DFT results

Crystal; Space group; System; Theory; Remark; Result
MnFeB₈; No. 10; -; r2SCAN; -; "density of states within about 0.2 eV of the Fermi level 0.169 states/eV per atom; spin polarisation near the Fermi level -25.00 %; shear modulus (Hill average) 238.0 GPa; Young's modulus (Hill average) 557.7 GPa; largest spin moment on one atom 0.687 μB; Poisson's ratio (Hill average) 0.172"
β-cristobalite SiO₂; No. 122; -; HSE06; doubtful: two programs disagree under PBEsol; hole mass (harmonic mean over directions) 2.501 m_e
La₈Pt₂Se₂TeS₃; No. 12; -2.25% isotropic strain within the (100) plane; r²SCAN+SOC; -; density of states within about 0.4 eV of the Fermi level 0.592 states/eV per atom
Sc₂GeSe; No. 59; -; PBEsol; -; volume 20 Å³ per atom
SnVS₂Se₂; No. 187; -; r²SCAN+rVV10; -; calculated band gap 0.0 eV
Ta₆S; No. 2; -; MS1; -; density of states within about 0.4 eV of the Fermi level 0.631 states/eV per atom
SrPtP6; C2/m; -; r2SCAN; -; mean electron mass 0.46 electron masses
Fe₂Pt; No. 164; -; r2SCAN; -; calculated band gap 0.0 eV
AgCu₇; No. 187; at 6 gigapascals; EAM (force field); -; volume 13 Å³ per atom
SrLiSn; No. 187; -; HSE06; doubtful; mean Fermi velocity 8.591 10⁵ m/s
MnNi2; P21/m; -; r2SCAN; doubtful: the cell isn't fully relaxed; net moment 0.0 μB per atom
V7Ru; Im-3m; -; MACE-MPA-0 (machine-learned potential); without LO-TO splitting; top optical phonon 268 cm⁻¹
Ti₂Ni₄CdGa; No. 123; -; PET-OMat-S (machine-learned potential); -; "elastic constant C44 51.37 GPa; Poisson's ratio (Hill average) 0.381; longitudinal speed of sound in a polycrystal 4.943 km/s; transverse speed of sound in a polycrystal 2.164 km/s; elastic Debye temperature 304.7 K"
Zr4WN5; R-3m; -; MACE-MPA-0 (machine-learned potential); -; bulk modulus 254 GPa
NiO; No. 166; -; PBEsol+DMFT; -; "largest lasting moment of a d shell in the paramagnet 1.878 μB; largest instantaneous moment of a d shell 1.908 μB"
Ni₃Co₂; No. 15; -; MEAM (force field); -; bulk modulus 201 GPa
Ni5GaSi; P4/mmm; -; TM; -; density of states within about 0.2 eV of the Fermi level 0.961 states/eV per atom
Co₂Fe₄Ni₃; No. 12; -; PBEsol; -; "density of states within about 0.2 eV of the Fermi level 1.015 states/eV per atom; spin polarisation near the Fermi level -50.28 %; largest spin moment on one atom 2.471 μB"
TaCo₄Al₃; No. 123; -; HISS; -; calculated band gap 0.0 eV
LaGdNi₄Ga₂; No. 187; at 8 gigapascals; PBEsol; -; change in volume -7.414 %
Pb₄Sn₄S₂Te₅Se; No. 10; -; PET-OMat-S (machine-learned potential); -; energy of formation -0.4 eV per atom
TiV₂Cr; No. 71; -; HSE06; without LO-TO splitting; top optical phonon 283 cm⁻¹
LiMgFeO₃; No. 44; -; SCAN; doubtful; hole mass (harmonic mean over directions) 1.486 m_e
Sr₂FeO₃H; No. 71; -; SevenNet-l3i5 (machine-learned potential); -; lowest optical phonon at the zone centre (negative if imaginary) 107.5 cm⁻¹
CrWN2; Cm; -0.75% biaxial strain in the (001) plane; LDA; -; "density of states within about 0.4 eV of the Fermi level 0.575 states/eV per atom; largest spin moment on one atom 1.749 μB"
TaVAl6; Cmmm; -; r2SCAN; -; volume 15 Å³ per atom
Sc₅SiSeS₃; No. 8; -; PBEsol; -; volume 18 Å³ per atom
InAsS₂; No. 166; -; RPA@r²SCAN; -; energy of formation -0.3 eV per atom
BaIrPb; No. 129; at 4 gigapascals; PBEsol+SOC; -; calculated band gap 0.0 eV
MgVBr₆; No. 148; +1.5% isotropic strain within the (0001) plane; r2SCAN; -; "density of states within about 0.2 eV of the Fermi level 0.531 states/eV per atom; spin polarisation near the Fermi level 99.61 %; largest spin moment on one atom 1.413 μB; energy relative to the unstrained cell 1.747 meV/atom; mean in-plane stress, positive in tension 0.692 GPa"
Ni₃In₂Bi; No. 194; -; LDA; doubtful: it includes the strain energy of another functional's geometry; energy relative to the P-6m2 order 7.898 meV/atom
Ti2Nb2IrCu; P4/mmm; -; r²SCAN-L; -; density of states within about 0.2 eV of the Fermi level 0.938 states/eV per atom